Calculated properties

thermal ALD of IrAl on Al/Ir-terminated IrAl(110) from Ir(Me-amd)(CO)2, then Al(CH3)3, then H2, doses: 10 Pa for 2 s then 100 Pa for 10 s then 100 Pa for 10 s, with 5 s purges, Me-amd: N,N'-dimethylacetamidinate / a mean-field microkinetic model on RPBE//rev-vdW-DF2 (worse than guessing on published processes) (remark: this model missed its lab check; growth from the precursor alone may be false; the precursor already loosens a ligand as it lands; the model has no sink for the precursor's carbon, so any that stays limits growth; unlimited, CVD-like growth from an endless supply of gas, off the film's composition, with solid C favoured) / net Al growth per cycle at 400 °C 0.91 atoms/nm²
alpha-aluminium oxide, substitutional Ir on the Al site (IrAl), charge -2, spin 1, about C3 symmetry, nucleus: Ir with 6 O at 2.13 to 2.32 Å, part of the defect and with the most spin / PBEsol on HSE06 geometries (remark: this charge is never the stable one) / net unpaired spin inside the atomic Voronoi polyhedron 1.447 electrons
vtms adsorbed on Al/Cu-terminated η2-CuAl(001) (axes b < c < a), vtms: vinyltrimethylsilane, SiC5H12 / rev-vdW-DF2 / minimum bond length from adsorbed-species carbon to surface aluminum 2.03 angstrom / intra-adsorbate C–C bond length 1.54 angstrom / intra-adsorbate C–Si bond length 1.89 angstrom
amorphous mixed oxide of indium, gallium and zinc in the atomic proportions 2:1:3, O atom (bonded to 1 In and 3 Zn; 3.21 Å from the defect) at an O vacancy holding one H (charge -1; as H on metal; the missing O was bonded to 1 In and 3 Zn; nearest metals In at 1.6 Å, Zn at 2.0 Å, Zn at 2.0 Å, Zn at 2.2 Å and Zn at 3.1 Å) / DFT (r2SCAN) (remark: not checked against measurements; a learned potential made the glass; it may ionize in a larger cell; metals trap two of the electrons, and in HSE06 such forms are almost never as stable as charge +1; without the cell's charged background, about 0.2 eV higher per unit of positive charge; with the core hole its sign may differ) / initial-state oxygen 1s core-electron binding energy minus its mean value in the film without defects -0.18 eV / initial-state chemical shift of the O 1s XPS binding energy from the same atom's defect-free value 0.11 eV
otherwise H-passivated (110) surface of Si, band of the Si-H stretch of SiH bonded to three Si (2 modes per cell) beside the reacting site before the step SiH2Cl2(g) → SiH2Cl* + Cl* (at two bonded surface atoms (bare Ge and bare Ge)), supercell cross-section 1.3 nm² / rev-vdW-DF2 / average bond length for the stretching mode 1.509 angstrom
vacant Si site near the boundary between Al2O3 and a Si(001) substrate, 0.2 Å into the Si from interface 1, the upper (001) face of Si against Al2O3, at a site bonded to 2 O + 2 Si / hybrid DFT (HSE06) (remark: one site in one model; one charge is only metastable; includes a wider rearrangement of the stack; the carrier is trapped on other atoms nearby; its rebonding leaves an atom further out short of a bond; this method missed its lab check) / (0/-2) charge transition level above the Si VBM 1.60 eV / CTL (0/-2) depth below the Si CBM -0.47 eV / trap energy ET − EV for the 0/-2 transition, with respect to the a-Al2O3 valence band 3.79 eV / trap level (0/-2) below EC of a-Al2O3 1.65 eV
clean bixbyite Y2O3(111) surface, surface Y atom (bonded to 5 O, and to O of the adsorbate; 1.0 Å below the adsorbate-free surface's top heavy atom; one of 3 alike) beside reacted HCOOH (split into CHO2 (on Y) and H (on O)), areal coverage of 0.52 per square nanometer / r2SCAN ΔSCF on r2SCAN+rVV10 geometries (remark: its lab check passed, but had no case like this; its calibration, in a metal, may not carry over; other products may be lower; less sure for a transition metal in a compound) / Y 3d5/2 BE (vs. E_vac of the adsorbate-free surface, one-point calibration to experiment) 161.07 eV
galena (lead sulphide), substitutional B on the S site (BS) / DD-RSH-CAM / shortest B–S bond length, q = +3 1.78 angstrom / magnitude of the B displacement from its lattice site for defect charge +3 3.02 angstrom
bare anatase TiO2(101) slab, ordered monolayer of the carboxylic acid C12H25NO2 (R-COOH → RCOO* + H*, R = 11-aminoundecyl, H* on a surface anion), coverage 3.45 molecules nm⁻², 2 per surface cell / rev-vdW-DF2 (remark: this kind of calculation missed its lab check; such tilts were far too large) / mean polar angle of the tail axes w.r.t. the surface normal 50.5 °
the reaction SiF2I2* → SiFI2* + F* on Mo/Si-terminated tetragonal MoSi2(110) / RPBE//rev-vdW-DF2 (remark: the barrier may be too low, as DFT didn't follow the whole path) / activation energy from the adsorbed reactant 0.71 eV / apparent activation barrier, referenced to the gas-phase reactant -0.04 eV
O-precovered Ru(0001) (0.25 ML, hcp sites, 2×2), C atom (bonded to 3 H and Al) of intact adsorbed AlMeCl2, areal coverage of 0.99 per square nanometer / r2SCAN ΔSCF on r2SCAN+rVV10 geometries (remark: not checked against measurements; the hole is probably overscreened in this small cell) / core-level C 1s binding-energy shift (relative to C bonded to 3 H and Al in gaseous AlMeCl2, after adding the adsorbate-free surface's work function) -1.49 eV / final-state (screening) part of the C 1s shift (relative to C bonded to 3 H and Al in gaseous AlMeCl2, after adding the adsorbate-free surface's work function) -1.41 eV
tetragonal germanium oxide, substitutional Zn on the Ge site (ZnGe), total spin moment of 3 μB in the +1 charge state and 2 μB in the 0 charge state / HSE06 + one-dimensional multiphonon theory (remark: other routes probably dominate; such values missed their lab check badly, and real capture can be far faster) / σp (direct multiphonon, 300 K, q = 0) 4.1e-23 cm² / σp (direct multiphonon, 150 K, q = 0) 2.3e-23 cm² / σp (direct multiphonon, 450 K, q = 0) 7.4e-23 cm² / hole capture coefficient Cp at 300 K by direct multiphonon capture, initial charge state 0 4.2e-16 cm³/s / Ea of the hole-capture cross-section σp(T) around 300 K (initial charge state q = 0) 0.04 eV
Ag substituting for Co at the coincidence interface of Si-terminated CoSi2(111) with Ta-terminated WC-type TaN(0001), interfacial solute density of one atom per 0.86 nm², 7:12 surface cells in coincidence at 10.9°, TaN side strained by -2.2% and -2.2% / RPBE (remark: the same calculation in r2SCAN missed its lab check; an idealized interface, with no sites tried inside the TaN; the conductor would break within itself first) / effect of solute on work of separation, per solute atom, Rice-Wang (positive = cohesion-enhancing, negative = embrittling), CoSi2-side fracture surface carrying the solute -0.73 eV
bare TiN(100), Cl atom (bonded to Ti of the surface) of reacted SiMe2Cl2 (split into C2H6ClSi (on Ti) and Cl (on Ti)), coverage 0.86 per nm² / r2SCAN ΔSCF on r2SCAN+rVV10 geometries (remark: not checked against measurements; other products may be lower) / core-level Cl 2p3/2 binding-energy shift (relative to Cl bonded to Si in gaseous SiMe2Cl2, after adding the adsorbate-free surface's work function) -5.04 eV / initial-state part of the Cl 2p3/2 shift (relative to Cl bonded to Si in gaseous SiMe2Cl2, after adding the adsorbate-free surface's work function) -2.52 eV / final-state (screening) part of the Cl 2p3/2 shift (relative to Cl bonded to Si in gaseous SiMe2Cl2, after adding the adsorbate-free surface's work function) -2.52 eV
the reaction CH3N(CH2)CH3* → CH3N(CH)CH3* + H* on Al/Ru-terminated RuAl(110) / optB88-vdW//rev-vdW-DF2 (remark: the same calculation in rev-vdW-DF2 missed its lab check) / activation energy from the adsorbed reactant 0.27 eV
gaseous GaMe(OEt), name: ethoxo(methyl)gallium / binary-encounter-Bethe (BEB) theory on G0W0 levels//ωB97X-D3(BJ) (remark: not checked against measurements) / rate coefficient for ionization by electron impact (Maxwell–Boltzmann distribution, k_BT_e = 2 eV) 5.1e-16 m³/s / rate coefficient for ionization by electron impact (Maxwell–Boltzmann distribution, k_BT_e = 3 eV) 3.4e-15 m³/s / rate coefficient for ionization by electron impact (Maxwell–Boltzmann distribution, k_BT_e = 5 eV) 2e-14 m³/s / rate coefficient for ionization by electron impact (Maxwell–Boltzmann distribution, k_BT_e = 10 eV) 1e-13 m³/s
amorphous InGaZnO4 surface model (OH coverage = 6.9 nm⁻²), gain peak (mostly the Si-H stretch of SiH3 bonded to O; the 2nd highest in wavenumber of 3 such) in the infrared difference spectrum (after less before, reacting groups only, field normal to the surface, 20 cm-1 line width) of the step O-H* + SiH3(NiPr2) → O-SiH3* + HNiPr2, supercell cross-section 1.2 nm² / r2SCAN+rVV10 (remark: such values missed their lab check in r2SCAN+rVV10; one small patch, and a learned potential made the glass; the product may have lower forms) / harmonic wavenumber 2166 cm⁻¹
4H-SiC [P63mc], Sc on Si's site next to a vacancy of C, on the hexagonal site of C and the quasi-cubic site of Si, net spin 0 μB at charge +1 and 1 μB at charge 0 / DD-r2SCAN (remark: such values missed their lab check) / reorganisation energy λ for q = +1, starting at the q = 0 equilibrium geometry 0.50 eV / HR factor, q = +1, starting at the q = 0 geometry 10 / effective vibrational energy ħΩ of the charge +1 state along the +1/0 configuration coordinate 43 meV / reorganisation energy λ for q = 0, starting at the q = +1 equilibrium geometry 0.48 eV / HR factor, q = 0, starting at the q = +1 geometry 9.9 / effective vibrational energy ħΩ of the charge 0 state along the +1/0 configuration coordinate 42 meV
heavily zinc-doped BAs (F-43m, 2.3×10²¹ dopant atoms/cm³ on 6.25% of the boron sites), periodically repeated neutral dopants, lattice constants fixed at the undoped r2SCAN values, no SOC / LAK on r2SCAN geometries (remark: not checked against measurements) / ΔE on doping of the lowest split VBM level -1.244 eV / Bloch spectral weight of the lowest level of the split VBM 15 % / Ev(doped) − Ev(undoped) for the second-lowest sublevel of the split edge 0.428 eV / share of the valence-band-edge spectral weight in the second-lowest split level 80 %
amorphous mixed oxide of indium, gallium and zinc in the atomic proportions 1:4:1, O atom (bonded to 1 In and 2 Ga; 3.98 Å from the defect) at interstitial H (charge -1; as H on metal; nearest metals In at 1.8 Å, In at 3.0 Å, Ga at 3.1 Å, Ga at 3.2 Å and Ga at 3.2 Å) / LAK on r2SCAN geometries (remark: such values missed their lab check; a learned potential made the glass; usually not the lowest form at this charge; includes a lasting rearrangement of the glass) / ¹⁷O quadrupole coupling constant (C_Q) 6.28 MHz
ordered Hf0.5Zr0.5O2 [Pc], substitutional Sc on the Hf site adjacent to the O vacancy (ScHf–VO), at an O site coordinated by 2 Hf and 1 Zr (mean distance 2.11 Å), magnetic moment 1 μB in charge state -2 and 0 μB in charge state -3, metastable configuration in charge state -2 / hybrid DFT (HSE06) (remark: the pair isn't bound at some charges) / offset ΔQ of the potential energy curve minima for charge states -2 and -3 4.88 amu^½ Å / largest single-atom relaxation between charge states -2 and -3 0.48 angstrom
amorphous Ga2O3, O atom (neighbours Ga at 1.92 Å (which has 4 O), Ga at 2.00 Å (4 O), Ga at 2.01 Å (5 O), Ga at 2.34 Å (5 O); 2.07 Å from the defect) at an O vacancy (charge +2; the missing O was bonded to 3 Ga; nearest metals Ga at 1.7 Å, Ga at 2.1 Å, Ga at 2.8 Å, Ga at 3.1 Å and Ga at 3.6 Å) / LAK ΔSCF on r2SCAN geometries (remark: not checked against measurements; a learned potential made the glass; includes a lasting rearrangement of the glass; without the cell's charged background, about 0.2 eV higher per unit of positive charge) / O 1s binding energy relative to the average for oxygen in the defect-free film 0.95 eV
AlN(0001), with three F for every four top Al atoms, Cl atom (bonded to Si, and to Al of the surface; one of 2 alike) of intact adsorbed SiH2Cl2, coverage 1.00 per nm² / r2SCAN ΔSCF on r2SCAN+rVV10 geometries (remark: its lab check passed, but had no case like this; the slab has an unscreened polarization field; the slab's own field lowers the top's lines by roughly 0.55 eV against the substrate's; at best metastable, as a reacted form is lower; a bond of the surface opens) / Cl 2p3/2 BE (vs. E_vac of the adsorbate-free surface, one-point calibration to experiment) 206.83 eV
single Re adatom on 1L-WS2 / r2SCAN+rVV10 (remark: this method missed its lab check on metal adatoms; the adatom is metastable, as it's lower once it enters or rearranges the surface) / E_ads (vs. isolated atom, negative = bound) -1.143 eV
bare Mo(110), band of the up-and-down vibration of H bonded to three Mo (mixed with the in-plane vibration of H bonded to three Mo; 3 modes per cell) at the reacting site after the step SiH2* → SiH* + H* (earlier: SiH4 dissociates at its bond to H, then the fragment gives H to the face), 1.1 nm² cell / r2SCAN+rVV10 (remark: such values missed their lab check in r2SCAN+rVV10; the product may have lower forms) / intensity-weighted average harmonic wavenumber 1144 cm⁻¹ / harmonic vibrational frequency upon H-to-D isotopic substitution 811 cm⁻¹
cubic scandium(III) oxide, substitutional Ru on the Sc site (RuSc), lattice site of multiplicity 8 and Wyckoff letter a, bonded to 6 O, bond lengths averaging 2.12 Å / DD-RSH-CAM / photoluminescence linewidth at 300 K for recombination of a conduction-band electron with the defect in charge state +1 0.74 eV
Cl at the Σ11 (113)[1-10] symmetric tilt grain boundary in bcc W, interstitial, 1.0 solute atoms per nm² / LAK + Landauer transport (remark: the same calculation in r2SCAN missed its lab check on pure metals' clean boundaries; may not be converged) / solute-induced increase in specific grain boundary resistance 0.24 fΩ m² / AR 1.72 fΩ m² / mean electron reflection probability 56.3 % / Landauer conductance per unit cross-sectional area 0.3284 ×10¹⁵ S/m²
single Cr adatom at a square-microfacet (A-type) step on the Al(111) surface / transition-state theory on PBEsol with r2SCAN+rVV10's prefactor (remark: the same calculation in r2SCAN+rVV10 missed its lab check on barriers) / interlayer mass-transport rate per path, hopping mechanism, downward, at 25 °C 4300 s⁻¹ / interlayer mass-transport rate per path, hopping mechanism, downward, at 100 °C 250000 s⁻¹ / interlayer mass-transport rate per path, hopping mechanism, downward, at 250 °C 2.5e+07 s⁻¹ / interlayer mass-transport rate per path, hopping mechanism, downward, at 400 °C 3.3e+08 s⁻¹
non-crystalline In-Zn oxide of metal composition In:Zn = 1:1, H atom (neighbours In at 1.83 Å (which has 4 O), In at 2.13 Å (5 O); nearest O at 2.83 and 2.86 Å) at an O vacancy holding one H (charge 0; as H on metal; the missing O was bonded to 3 In; nearest metals In at 2.0 Å, In at 2.3 Å, Zn at 2.8 Å, In at 2.8 Å and Zn at 3.2 Å) / DFT (r2SCAN) (remark: not checked against measurements; a learned potential made the glass; it may ionize in a larger cell; this form is never the stable one in HSE06) / ¹H Fermi contact hyperfine coupling 34.6 MHz / ¹H HFCC (smallest-magnitude principal component) 33.1 MHz / intermediate-magnitude principal value of the ¹H hyperfine tensor 33.6 MHz / ¹H hyperfine interaction along the principal axis of strongest coupling 37.1 MHz
gaseous SiCpH, name: (cyclopentadienyl)hydridosilicon / binary-encounter-Bethe (BEB) theory on Hartree-Fock orbitals with an ωB97M-V threshold (remark: this method missed its lab check) / maximum total EI cross section 15.0 Å²
H_i in a-In-Mg-O (In:Mg = 5:1), total charge -1, r(H–In)₁ = 1.95 Å, r(H–In)₂ = 2.02 Å, r(H···O) = 2.43 Å to the nearest O / DFT (r2SCAN) (remark: a learned potential made the glass; this method's wavenumbers just missed their lab check) / top harmonic frequency among the H vibrations 1270 cm⁻¹ / Bader charge of H -0.48 e
Sc(MeCp)3 adsorbed on Sc/Si-terminated ScSi(010) (axes c < a < b) / rev-vdW-DF2 (remark: this method missed its lab check; an adsorbed state has a lower form, perhaps behind a barrier) / binding energy to the surface (negative if bound) -1.93 eV / formation energy referenced to solid Sc and gas-phase CH4 and H2 14.27 eV